amorphous Y2O3, one He atom, at one cell's bottleneck, in a ring of 3 Y and 3 O atoms, centred 1.68 Å from the nearest atom of the undisturbed glass, closest contact He to O 2.08 Å by r2SCAN+rVV10 (remark: a learned potential made the glass; bonds of the glass change) => jump length across the barrier 5.1 Å, maximum net displacement of a glass atom in the jump over the barrier 0.8 Å, diffusion barrier of that individual hop from its less stable site, with coarser settings 1.05 eV, diffusion barrier of that individual hop from its more stable site, with coarser settings 1.29 eV